First-principles data

S diffusion along the Σ5(210)[001] STGB in fcc Ir by RPBE (remark: the same calculation in r2SCAN missed its lab check) => segregation energy from its most stable site in bulk Ir (negative if bound) -1.78 eV